DFT results

L12 AlFe3 in Pm-3m; LAK; mean density of states in a window of roughly ±0.4 eV centred on E_F: 0.430 states/eV per atom; DOS spin polarization near E_F: -34.12 %; largest local magnetic moment (spin contribution): 2.604 μ_B [measured: AlFe3 (phase not stated): ordered moment 2.18 μB (for Fe, 0 K, site D)]
ZrTa₅C₆ in P3̄m1; PBE; mean density of states in a window of roughly ±0.4 eV centred on E_F: 0.309 states/eV per atom
HfZr₂TiN₄ in P2/m, tungsten-on-zirconium substitution (site 2 of 2), under +1.2% of biaxial strain in the (001) plane ({0001} on the underlying hexagonal axes), 12.5% W; PBEsol; mean density of states in a window of roughly ±0.4 eV centred on E_F: 0.380 states/eV per atom
TiMo₃Al₃ in R3; LDA; mean density of states in a window of roughly ±0.4 eV centred on E_F: 0.801 states/eV per atom
YbC₆ in P6₃/mmc, neutral nitrogen in an interstitial position, 56-atom cell; PBEsol (remark: doubtful); mean density of states in a window of roughly ±0.4 eV centred on E_F: 0.361 states/eV per atom
ordered Hf₀.₆Zr₀.₄N in C2/m, neutral missing nitrogen atom (next to 5 Hf and 1 Zr), 30-atom cell; r²SCAN; mean density of states in a window of roughly ±0.4 eV centred on E_F: 0.326 states/eV per atom
HfZr₂N₃ in C2/m; r²SCAN; mean density of states in a window of roughly ±0.4 eV centred on E_F: 0.304 states/eV per atom
B2 cobalt monosilicide, nickel-on-cobalt substitution, 1 in 16; PBE (remark: doubtful: the average over energy may be far from the value at the Fermi level itself, and can even change the other way); mean density of states in a window of roughly ±0.4 eV centred on E_F: 0.628 states/eV per atom; DOS spin polarization near E_F: -34.89 %
Zr₂CN in P4/mmm, neutral carbon self-interstitial, 32-atom cell; PBEsol; mean density of states in a window of roughly ±0.4 eV centred on E_F: 0.256 states/eV per atom
TaSi₄C₅ in P3m1, boron-on-carbon substitution (site 3 of 5), 1 in 20; PBEsol; mean density of states in a window of roughly ±0.4 eV centred on E_F: 0.189 states/eV per atom
Hf₃As₂S₃ in P6̄2m; PBE; mean density of states in a window of roughly ±0.4 eV centred on E_F: 0.172 states/eV per atom
Mo₂C (dimolybdenum carbide) in Pbcn; WC; mean density of states in a window of roughly ±0.4 eV centred on E_F: 0.550 states/eV per atom
TaN (tantalum nitride) in P6₃/mmc, manganese-on-tantalum substitution (site 1 of 2), 1 in 16; PBE; mean density of states in a window of roughly ±0.4 eV centred on E_F: 0.286 states/eV per atom; DOS spin polarization near E_F: 11.75 %; net magnetic moment of the simulation cell (spin only): 2.371 μ_B; largest local magnetic moment (spin contribution): 2.553 μ_B
VN in P63/mmc, S substituting for N, 12.5% S; PBEsol; mean density of states in a window of roughly ±0.4 eV centred on E_F: 0.500 states/eV per atom
ZnCdNi₄O₈ in F4̄3m; r²SCAN; mean density of states in a window of roughly ±0.4 eV centred on E_F: 0.434 states/eV per atom; DOS spin polarization near E_F: 99.96 %; largest local magnetic moment (spin contribution): 0.942 μ_B
Ge₃Si₂C in P3m1, neutral missing germanium atom (next to 3 Ge and 1 Si), 24-atom cell; GFN1-xTB (tight binding); mean density of states in a window of roughly ±0.4 eV centred on E_F: 0.273 states/eV per atom
ordered Sn₀.₂₅Ge₀.₇₅ in R3m, under +0.5% of biaxial strain in the (0001) plane ({111} on the underlying cubic axes); PBEsol; mean density of states in a window of roughly ±0.4 eV centred on E_F: 0.085 states/eV per atom
BiTaN₂S in P6̄m2, lead-on-bismuth substitution, 25% Pb; LAK; mean density of states in a window of roughly ±0.4 eV centred on E_F: 0.200 states/eV per atom
TiV₃O₈ in Cmmm, chlorine-on-oxygen substitution (site 1 of 3), 1 in 16; r²SCAN; mean density of states in a window of roughly ±0.4 eV centred on E_F: 0.210 states/eV per atom; DOS spin polarization near E_F: 98.93 %; net magnetic moment of the simulation cell (spin only): 7 μ_B; largest local magnetic moment (spin contribution): 1.021 μ_B
Ti3WAl8 in Amm2, neutral Al vacancy (next to 8 Al, 2 Ti and 2 W), 36-atom cell; PBEsol; mean density of states in a window of roughly ±0.4 eV centred on E_F: 0.516 states/eV per atom
NbPtSSe₃ in P3m1, neutral missing niobium atom, 24-atom cell; rev-vdW-DF2; mean density of states in a window of roughly ±0.4 eV centred on E_F: 0.368 states/eV per atom
Ni₃Au₃Sn₂ in R3̄m; r2SCAN+rVV10+SOC; mean density of states in a window of roughly ±0.4 eV centred on E_F: 0.460 states/eV per atom
Nb₃BC in Pmc2₁; PBEsol; mean density of states in a window of roughly ±0.4 eV centred on E_F: 0.349 states/eV per atom; alloy formation enthalpy from the P4/mbm parent compounds Nb₃B₂ and Nb₃C₂: -9.884 meV atom⁻¹
Fe4Co3Pd in Im-3m; PBEsol; mean density of states in a window of roughly ±0.4 eV centred on E_F: 0.932 states/eV per atom; DOS spin polarization near E_F: -67.00 %; largest local magnetic moment (spin contribution): 2.819 μ_B
ThSiS in I4/mmm, neutral missing thorium atom, 30-atom cell; LDA; mean density of states in a window of roughly ±0.4 eV centred on E_F: 0.334 states/eV per atom
SnSi4C2Ge3 in Cm, Sb substituting for Ge (site 3 of 3), 1 in 9; r2SCAN+D3(BJ)-ATM; mean density of states in a window of roughly ±0.4 eV centred on E_F: 0.084 states/eV per atom
NbRu3Al2 in Cmmm, neutral Nb-on-Ru antisite (14-fold site), 24-atom cell; rev-vdW-DF2; mean density of states in a window of roughly ±0.4 eV centred on E_F: 0.377 states/eV per atom
MgZn2-type ScOs₂; LDA; mean density of states in a window of roughly ±0.4 eV centred on E_F: 0.907 states/eV per atom
ordered LaAl₁.₅In₀.₅ in Pmm2, zinc-on-aluminum substitution (next to 2 Al and 1 In), 8.33% Zn; PBEsol; mean density of states in a window of roughly ±0.4 eV centred on E_F: 0.600 states/eV per atom
Ta₃CN₂ in Cm, phosphorus-on-nitrogen substitution (site 1 of 2), 1 in 12; r²SCAN; mean density of states in a window of roughly ±0.4 eV centred on E_F: 0.415 states/eV per atom
Pt2SSe2Te in P3m1; r2SCAN+rVV10; mean density of states in a window of roughly ±0.4 eV centred on E_F: 0.239 states/eV per atom
Fe₂Co₃Pt₃ in P4̄m2, copper-on-iron substitution (next to 8 Co and 4 Pt), 25% Cu; PBEsol; mean density of states in a window of roughly ±0.4 eV centred on E_F: 1.027 states/eV per atom; DOS spin polarization near E_F: -44.08 %; net magnetic moment of the simulation cell (spin only): 21.17 μ_B; largest local magnetic moment (spin contribution): 2.902 μ_B